First-principles data

formula	symmetry	case	method	remark	result	expt.
Ti2In3 intermetallic	P4/m, tetragonal	-	DFT-r2SCAN	-	length of lattice vector a 6.765 Å; unit-cell edge length c 4.313 Å	-
Hg8S6TeSe	Pm	-	r2SCAN+D3(BJ)	-	calculated band gap 0.00 eV	-
BeZnTe2	-	(010) film, about 8 Å thick ({11-20} on the underlying hexagonal axes), with Se for the outermost Te	rev-vdW-DF2	-	valence band maximum below the vacuum level 5.72 eV	-
SnGe4SiN8	I-4, tetragonal	neutral N monovacancy (next to 2 Ge and 1 Si), 28-atom host supercell, chemical potentials taken from the elemental phases	DFT-r2SCAN	-	formation enthalpy 3.43 eV	-
Ag5Hg4P8Cl5	C2/m	neutral Ag vacancy (3-fold site), 44-atom cell, from the pure elements	r2SCAN+D3(BJ)	doubtful: it includes the strain energy of another functional's geometry	formation enthalpy 1.43 eV	-
Fe4Ni5 intermetallic	I4/mmm, tetragonal	(100) surface plane, thickness t = 3.8 Å	PBEsol+DMFT	-	long-time d-shell moment in the paramagnet (maximum over sites) 2.732 μ_B; maximum short-time (τ = 0) d-shell moment 2.888 μ_B	-
ZrTa2NbN4	P4mm	Hf substituting for Zr, 1 in 4	rev-vdW-DF2	-	DOS within ~0.4 eV of E_F 0.390 states/eV per atom	-
GaAl3BAs5	R3m, rhombohedral	(11-20) surface plane, thickness t = 7.8 Å	MS-PBEl	-	electron affinity χ 4.09 eV	-
indium gallium arsenide (InGa2As3)	Pmm2, orthorhombic	Al-for-Ga substitution (site 1 of 3), 1 in every 8 substituted	DFT-r2SCAN	-	length of lattice vector a 4.105 Å; lattice parameter b 12.34 Å; unit-cell edge length c 5.819 Å; mean dopant–neighbour distance over the 4 closest atoms 2.477 Å; relative change in volume per atom 0.008 %	-
Ti4WCo3 intermetallic	P4/mmm, tetragonal	(110) surface plane, thickness t = 8.5 Å	r2SCAN+rVV10	-	DOS within ~0.2 eV of E_F 0.858 states/eV per atom	-
barium silver silicide (BaAgSi)	Immm, orthorhombic	(100) surface plane, thickness t = 4.5 Å	DFT-PBEsol	-	E_vac − E_F 3.13 eV	-
beryllium zinc selenide (BeZn3Se4)	R3m, rhombohedral	Cl-for-Se substitution (site 4 of 4), 1 in every 16 substituted	DFT-r2SCAN	-	substitutional energy 1.71 eV	-
RaI2Br2	P1, triclinic	-	DFT-r2SCAN	doubtful	m_h* (harmonic average over directions) 2.540 m_0	-
NiCu6Al intermetallic	P4/mmm, tetragonal	Au-for-Cu substitution (next to 2 Al, 8 Cu and 2 Ni), 1 in every 24 substituted	SG4	doubtful: it includes the strain energy of another functional's geometry	substitutional energy -0.06 eV	-
Pd2AgSe4	I41/amd	Cu substituting for Ag, 1 in 4	DFT-HSE06	-	substitutional energy -0.18 eV	-
cadmium telluride (CdTe)	Pbca, orthorhombic	(010) surface plane, thickness t = 18.4 Å	r2SCAN+D3(BJ)	-	electron affinity χ 3.92 eV	CdTe (zinc blende, F-43m): electron affinity 4.3 eV
palladium zirconium arsenide (PdZrAs2)	P4/nmm, tetragonal	(100) surface plane, thickness t = 9.7 Å	DFT-PBEsol	-	E_vac − E_F 4.52 eV	-
Sc4SnC2Se	P-6m2	neutral C vacancy, 32-atom cell	DFT-r2SCAN	-	DOS within ~0.4 eV of E_F 0.340 states/eV per atom	-
barium palladium silver antimonide (Ba2PdAg3Sb4)	P-4m2, tetragonal	Cu-for-Ag substitution (4-fold site), 1 in every 12 substituted	DFT-PBEsol	-	substitutional energy 0.05 eV	-
SnSTe	C2, monoclinic	-	DFT-r2SCAN	-	DOS within ~0.4 eV of E_F 0.252 states/eV per atom	-
zinc copper aluminum oxide (ZnCuAl4O8)	F-43m, cubic	-	MACE-MPA-0 (machine-learned potential)	-	bulk modulus K 183 GPa	-
Nb2RhCo2 intermetallic	P4/mbm, tetragonal	-	DFT-HSE06	-	DOS within ~0.2 eV of E_F 0.498 states/eV per atom	-
Y4Au3Al intermetallic	Pmm2, orthorhombic	neutral Al monovacancy, 32-atom simulation cell	DFT-r2SCAN	-	average displacement of first-nearest-neighbor atoms away from the defect site -0.041 Å; largest atomic shift in the host crystal 0.151 Å	-
ThPt2 intermetallic	I4/mmm, tetragonal	(001) surface plane, thickness t = 14.3 Å	DFT-PBEsol	-	surface energy γ 1.19 J/m2	-